Simulation summary

Calculations on an intermediate of the gas-phase reaction Hf(N(CH3)2)3Cp + Si(NH2)4 → Hf(N(CH3)2)2(NH2)Cp + Si(NH2)3(N(CH3)2) (singlet, with both the old and the new bonds; second reactant: a molecular model of an amino group; surface modeled: silicon nitride) with ωB97X-D3(BJ) yield a r(Si–N) for the bond made in the reaction of 1.98 Å and a silicon-nitrogen bond order from Mayer analysis for the bond that the reaction forms of 0.72.
With optB86b-vdW, we obtain for a bilayer of BiTeBr (Br-Bi-Te from the bottom) on BiTeBr (Te-Bi-Br from the bottom) in AbC CaB stacking (sites lettered from the bottom, anions in capitals) (remark: not checked against measurements; sensitive to the choice of valence shells) a ΔE relative to AbC AbC stacking of 84.12 meV per unit cell and a vertical separation between the closest atomic planes of neighboring layers of 3.708 Å.